1. unsupported 8-cation-layer (110) slab cleaved from ferroelectric o-ZrO2 (Pca21), polar axis ∥ c, surface O-to-F exchange (2 F per O) at a coverage of 3 exchanged O per 37 Å² on each face: r²SCAN+rVV10 (remark: not checked against measurements; it may have no barrier to the lower form; only metastable) ⟨q_Bader⟩ of cations in cation layer 1 (surface layer = 1, average of both faces) 2.75 e, ⟨q_Bader⟩ of cations in cation layer 2 (surface layer = 1, average of both faces) 2.72 e, ⟨q_Bader⟩ of cations in cation layer 3 (surface layer = 1, average of both faces) 2.70 e, ⟨q_Bader⟩ of cations in cation layer 4 (surface layer = 1, average of both faces) 2.68 e
2. cobalt cluster containing 4 atoms on alpha-cristobalite SiO2(101), single silanol density 4.9 per nm², most favorable adsorption geometry found, cluster unreacted with the surface: r²SCAN+rVV10 (remark: this method missed its lab check; rests on an intact structure that is metastable against reacting with the surface) binding energy per atom relative to isolated adatoms (positive = bound) 1.40 eV, per-atom atomisation energy of the adsorbed cluster into gas-phase atoms, leaving the clean slab 2.24 eV, fragmentation energy into adsorbed clusters of 2 and 2 atoms 2.10 eV
3. SiHCl3(ads) → SiCl3(ads) + H(ads) on Si-terminated NbSi2(10-12), N(CH3)2-precovered at 3.9 nm⁻², supercell area of 1.53 nm²: optB88-vdW//rev-vdW-DF2 (remark: the same calculation in rev-vdW-DF2 missed its lab check on clean surfaces' barriers; the surface itself rearranges; the barrier may be too low, as DFT didn't follow the whole path) intrinsic activation energy of the surface step, from the adsorbed reactant 0.88 eV, transition-state energy referenced to the vapour-phase reactant 0.33 eV
4. amorphous phase of In-Ga-Zn-O with 3:1:1 cation stoichiometry, O atom (bonded to 3 In and 1 Ga at 2.05 to 2.28 Å), undefected host, quenched structure no. 7: r²SCAN with semicore states (remark: such values missed their lab check; a learned potential made the glass) ¹⁷O QCC (C_Q) -1.97 MHz
5. amorphous gallium zinc oxide with an atomic Ga:Zn ratio of 5:1, Ga atom (bonded to 4 O; 2.82 Å from the defect) at an O vacancy with one H 2.9 Å away (charge -1; as H on metal; the missing O was bonded to 3 Ga; the metals nearest to the vacant site are Ga at 1.5 Å, Ga at 1.6 Å, Ga at 2.1 Å, Ga at 3.1 Å and Ga at 3.5 Å): LAK on r²SCAN geometries (remark: such values missed their lab check; a learned potential made the glass; metals trap two of the electrons) ⁷¹Ga C_Q 25.0 MHz
6. polar orthorhombic hafnium oxide in Pca2_1, Mg on the Hf site adjacent to Si on the Hf site, charge -3, spin 1/2, about C1 symmetry, nucleus: Mg with 6 O at 2.11 to 2.27 Å, part of the defect, 3.19 Å from the atom with the most spin: HSE (remark: the electron may be partly the host's own; the isotropic part lacks core polarization) A_iso(²⁵Mg) -1.47 MHz, axial component b of the ²⁵Mg hyperfine tensor (A∥ = A_iso + 2b) -0.16 MHz
7. excess W atom in non-crystalline Zr2Al2O7, charge state +3, averaged over the lowest-energy site in each cell: r²SCAN (remark: a learned potential made the glass) q_Bader(W) 2.04 e, total magnetic moment 1 μ_B
8. gaseous SnH2(OH), name: dihydrido(hydroxo)tin: binary-encounter-Bethe (BEB) theory on G0W0 levels//ωB97X-D3(BJ) (remark: not checked against measurements) total ionisation cross section σ_ion for 70 eV electrons 6.98 Å², total ionisation cross section σ_ion for 100 eV electrons 6.67 Å², total ionisation cross section σ_ion for 200 eV electrons 5.17 Å², total ionisation cross section σ_ion for 500 eV electrons 2.99 Å², total ionisation cross section σ_ion for 1000 eV electrons 1.80 Å²
9. C in Fd-3m, As on C's site at the intrinsic stacking fault on (111), charge 0, with its carrier, as in a heavily doped crystal: r²SCAN (VASP) relaxation volume far from the fault 12.0 Å3
10. CH3CHC adsorbed on the (10-11) facet of Ni2Al3 with Al as the terminating layer: optB88-vdW//rev-vdW-DF2 (remark: the same calculation in rev-vdW-DF2 missed its lab check) ΔEf [CH4(g)/H2(g) reference] 2.11 eV
11. low-density a-InGaZnO4 (ρ = 5.53 g/cm³), Zn atom (neighbours O at 2.00, 2.03, 2.07 and 2.19 Å; H at 1.78 Å; nearest metal Ga at 2.87 Å; 1.78 Å from the defect) at an O vacancy holding one H (charge 0; as H on metal; the missing O was bonded to 1 Ga and 2 Zn; nearest metals Zn at 1.6 Å, Zn at 1.8 Å, Ga at 2.2 Å, Zn at 3.3 Å and Ga at 3.3 Å): HSE06 on r²SCAN geometries (remark: not checked against measurements; a learned potential made the glass; the isotropic part lacks core polarization; this form is never the stable one in HSE06) isotropic HFCC of ⁶⁷Zn 41.8 MHz, principal ⁶⁷Zn hyperfine coupling constant of smallest magnitude 39.5 MHz, intermediate-magnitude principal component of the zinc-67 hyperfine interaction 40.1 MHz, zinc-67 principal hyperfine parameter A of largest magnitude 45.9 MHz
12. β-gallium oxide, K on the Ga site, charge +1, spin 3/2, on the Ga site with 4 O at a mean 1.84 Å, about C1 symmetry, nucleus: O with 2 Ga at 1.87 to 1.94 Å and 1 K at 2.35 Å, 3.84 Å from the atom with the most spin: HSE (remark: a lower, rearranged state exists) atomic p spin population ρp (PAW sphere) 0.613 electrons
13. wurtzite aluminum nitride, B on the Al site adjacent to Mg on the Al site, charge 0, Cs symmetry, local vibrational mode: the 3rd highest of 3, mostly of atoms other than the defect's B, in a phonon gap: r²SCAN (remark: its lab check passed, but had no case like this) change in harmonic wavenumber when the defect's boron-11 atom is replaced by boron-10 0.7 cm^-1
14. excess Li atom in non-crystalline Ru46W28N26, largest-void insertion with ionic relaxation, mean of the per-site values: r²SCAN (remark: not checked against measurements; a learned potential made the glass; the glass settled further at some sites) heat of solution relative to bulk Li -0.90 eV
15. amorphous indium zinc oxide with an atomic In:Zn ratio of 1:5, O atom (of a hydroxyl; neighbours Zn at 2.06 Å (which has 4 O), Zn at 2.14 Å (5 O), Zn at 2.15 Å (4 O); H at 0.976 Å; 0.98 Å from the defect) at interstitial H (charge -1; as a hydroxyl; nearest metals Zn at 2.4 Å, Zn at 2.5 Å, Zn at 2.7 Å, Zn at 2.8 Å and In at 2.8 Å): r²SCAN (remark: such values missed their lab check; a learned potential made the glass; it may ionize in a larger cell; metals trap two of the electrons, and in HSE06 such forms are almost never as stable as charge +1; includes a lasting rearrangement of the glass) ¹⁷O QCC (C_Q) -6.01 MHz, EFG asymmetry parameter η 0.45
16. HfZrO4 in Pc, S on O's site, polar orthorhombic phase, Hf and Zr in alternate (001) planes, charge +1, spin 1/2, on the O site with 2 Hf and 1 Zr at a mean 2.11 Å, about C1 symmetry, nucleus: O with 2 Hf at 2.15 to 2.25 Å and 2 Zr at 2.18 to 2.23 Å, 2.88 Å from the atom with the most spin: HSE (remark: this charge is never the stable one) ¹⁷O HFC principal value Aii (lowest in magnitude) -3.42 MHz, ¹⁷O A-tensor eigenvalue of intermediate magnitude -3.58 MHz, ¹⁷O HFC principal value Aii (greatest in magnitude) -13.8 MHz, core-polarization contribution to the ¹⁷O isotropic hyperfine coupling constant 2.64 MHz
17. F diffusion into the Ru(10-10) surface, F areal density 1.4 nm⁻², from the energetically preferred site in the top 2.15 Å to that 2.15–4.3 Å below the surface: rev-vdW-DF2 + harmonic transition-state theory (remark: not checked against measurements; a host atom moved far off its site) log₁₀ k (T = 200 °C, k in s⁻¹) -13.6, log₁₀ k (T = 300 °C, k in s⁻¹) -9.1, log₁₀ k (T = 400 °C, k in s⁻¹) -5.9
18. an extra Ir atom in amorphous GeS2, charge +3, Fermi level at mid-gap, mean over cells' lowest sites: HSE06 on r²SCAN geometries (remark: not checked against measurements; a learned potential made the glass; the guest binds to a flaw of the glass in some cells) insertion energy relative to an isolated Ir atom -3.47 eV
19. 4H-SiC in P63mc, Cl on C's site next to Sc on Si's site, 4H polytype, charge -1, spin 1/2, on the hexagonal site of C and the quasi-cubic site of Si, about C1 symmetry, nucleus: Cl with 2 Si at 2.14 to 2.38 Å and 1 Sc at 2.33 Å, part of the defect, 2.38 Å from the atom with the most spin: r²SCAN on HSE06 geometries (remark: the isotropic part lacks core polarization; in a test radical the isotropic part was over 25% off the all-electron value) ³⁵Cl isotropic HFCC 43.0 MHz, anisotropic ³⁵Cl hyperfine parameter b (A∥ = a + 2b) 2.43 MHz
20. amorphous indium gallium oxide with an atomic In:Ga ratio of 1:5, O atom (of a hydroxyl; neighbours Ga at 2.02 Å (which has 5 O), Ga at 2.15 Å (5 O), In at 2.32 Å (6 O); H at 0.991 Å; 0.99 Å from the defect) at interstitial H (charge +1; as a hydroxyl; nearest metals Ga at 2.5 Å, Ga at 2.6 Å, In at 2.8 Å, Ga at 2.8 Å and Ga at 2.8 Å), broadening = 1 eV, energy calibrated to expt. ZnO peak: r²SCAN with a full core hole (remark: not checked against measurements; a learned potential made the glass; includes a lasting rearrangement of the glass) maximum cross-section σ_max of the 1st of 2 O K-edge absorption peaks 1.17 Mb, X-ray absorption cross-section σ at the 2nd of 2 O K-edge peaks 1.08 Mb
21. Ga at the Σ3 (112)[1-10] symmetric tilt grain boundary in fcc Cu, one solute atom per 0.63 nm²: r²SCAN (remark: only its sign was checked against measurements) effect of solute on work of separation, per solute atom, Rice-Wang (positive = cohesion-enhancing, negative = embrittling), ground-state solute site on either fracture surface -0.42 eV, change in work of separation per unit area (solute at its most stable site on either fracture surface) -0.11 J/m²
22. rhombohedral barium titanate in R3m, Bi on the Ba site: r²SCAN bismuth Bader net charge at a total defect charge of +1 1.95 e
23. crystalline PdCl2 in Pnnm, etch reaction PdCl2(s) + 2 HI(g) → PdI2(g) + 2 HCl(g): r²SCAN+rVV10 (remark: another spin state is close in energy) energy of the overall reaction per atom removed 1.71 eV
24. all-amorphous Al2O3-on-In3GaZn2O8 stack, O vacancy with added N (charge +4; spin moment 1 μB; 6.9 Å into the amorphous In3GaZn2O8 from the interface; nearest its centre are N at 0.0 Å, O at 1.3 Å and O at 1.4 Å) in a stack: PBEsol on HSE06 geometries (remark: atoms' shifts narrowly missed their lab check; one small model of the interface; includes a wider rearrangement of the stack; an unsure alignment; atoms move off their sites) initial-state shift in the 3d binding energy of one indium atom caused by the defect centered 3.1 Å away 1.03 eV, defect-induced ΔEB(O 1s) (initial state, one atom 3.1 Å from the defect center, lower of 2 distinct values there) 0.63 eV, initial-state O 1s BE shift due to the defect for the atom with the higher of 2 distinct values 3.1 Å from its center 0.73 eV, initial-state shift in the 1s binding energy of one oxygen atom caused by the defect centered 3.3 Å away 0.56 eV, initial-state shift in the 2p binding energy of one zinc atom caused by the defect centered 3.3 Å away 0.85 eV, initial-state shift in the 1s binding energy of one oxygen atom caused by the defect centered 3.4 Å away 0.43 eV